Simulation summary

We ran harmonic transition-state theory on RPBE//rev-vdW-DF2 on *CH₃CH₂C(O)CHCCHC → *CH₃CHC(O)CHCCHC + *H over Ru(0001) and found that its log10 of the forward rate constant in s⁻¹ at 200 °C is 8.6, its log10 of the forward rate constant in s⁻¹ at 300 °C is 9.3, its log10 of the forward rate constant in s⁻¹ at 400 °C is 9.9 and its log₁₀(k_−1/s⁻¹), reverse step, per site with θ = 1 for each reacting adsorbate, T = 300 °C is 9.1.
We ran harmonic transition-state theory on optB88-vdW//rev-vdW-DF2 on the reaction Mo(OH)* + H* → Mo* + H2O* on Mo(110) (remark: the same calculation in rev-vdW-DF2 missed its lab check on barriers; the saddle is only one stage's, and another may be higher; DFT didn't follow the whole path) and found that its base-10 logarithm of the per-site forward rate constant in s⁻¹ at 200 °C and unit coverages is -1.6, its base-10 logarithm of the per-site forward rate constant in s⁻¹ at 300 °C and unit coverages is 1.0, its base-10 logarithm of the per-site forward rate constant in s⁻¹ at 400 °C and unit coverages is 2.9 and its log₁₀(k_−1/s⁻¹), reverse step, per site with θ = 1 for each reacting adsorbate, T = 300 °C is 10.2.